At the DFT (PBEsol) level, a (110)-oriented slab of TiNiGe (~8 Å thick, indexed on the ordered crystal's axes, outermost Ge replaced by Sn) shows an average nearest-neighbor distance ⟨dNN⟩ of 2.401 Å, a vertical height h between the lowest and highest atoms of 6.789 Å and a shortest interatomic distance between a substituted site and the remainder of the film of 2.586 Å.
At the DFT (PBEsol) level, the (101) surface of Mn3B2 in P4/mbm (7.7 Å film) shows an average nearest-neighbor distance ⟨dNN⟩ of 1.977 Å, a film thickness (nucleus to nucleus) of 7.007 Å and a smallest interatomic separation of 1.780 Å.
At the r2SCAN meta-GGA level, a (110) slab of aluminum arsenide (film thickness 10.0 Å) shows an average nearest-neighbor distance ⟨dNN⟩ of 2.437 Å, a film thickness (nucleus to nucleus) of 8.445 Å and a smallest interatomic separation of 2.415 Å.
According to r2SCAN meta-GGA, the (11-20) surface of NiAs-type AlP in P63/mmc (7.2 Å film) has an average nearest-neighbor distance ⟨dNN⟩ of 2.445 Å, a film thickness (nucleus to nucleus) of 7.557 Å and a smallest interatomic separation of 2.445 Å.
According to r2SCAN meta-GGA, the (001) surface of MnGaSi in I4/mmm (9.2 Å film) has an average nearest-neighbor distance ⟨dNN⟩ of 2.416 Å, a film thickness (nucleus to nucleus) of 6.534 Å and a smallest interatomic separation of 2.344 Å.
At the r2SCAN meta-GGA level, a (11-20) slab of HgBiAs in P3m1 (film thickness 4.1 Å) shows an average nearest-neighbor distance ⟨dNN⟩ of 2.675 Å, a film thickness (nucleus to nucleus) of 2.280 Å and a smallest interatomic separation of 2.635 Å.
According to r2SCAN meta-GGA, the (010) surface of Ti6CoCu5 in Cmm2 (6.5 Å film) has an average nearest-neighbor distance ⟨dNN⟩ of 2.452 Å, a film thickness (nucleus to nucleus) of 4.233 Å and a smallest interatomic separation of 2.286 Å.
According to r2SCAN meta-GGA, a (001) slab of YFeAl4 in Pmma (film thickness 20.0 Å) has an average nearest-neighbor distance ⟨dNN⟩ of 2.512 Å, a film thickness (nucleus to nucleus) of 18.22 Å and a smallest interatomic separation of 2.293 Å.
According to DFT (PBEsol), a (001) slab of MgAu8Ga2 in C2/m (film thickness 12.4 Å) has an average nearest-neighbor distance ⟨dNN⟩ of 2.700 Å, a film thickness (nucleus to nucleus) of 11.30 Å and a smallest interatomic separation of 2.617 Å.
According to HSE06 hybrid DFT, a (11-20) slab of KMnSbI6 in P312 (film thickness 15.1 Å) has an average nearest-neighbor distance ⟨dNN⟩ of 2.893 Å, a film thickness (nucleus to nucleus) of 14.65 Å and a smallest interatomic separation of 2.646 Å.
According to r2SCAN meta-GGA, a (100) slab of Zn2In3 in P4/mbm (film thickness 7.2 Å) has an average nearest-neighbor distance ⟨dNN⟩ of 2.757 Å, a film thickness (nucleus to nucleus) of 5.851 Å and a smallest interatomic separation of 2.586 Å.
According to HSE06 hybrid DFT, a (110) slab of ordered PbS0.6Se0.4 in I4/mmm (film thickness 12.0 Å) has an average nearest-neighbor distance ⟨dNN⟩ of 2.746 Å, a film thickness (nucleus to nucleus) of 9.112 Å and a smallest interatomic separation of 2.680 Å.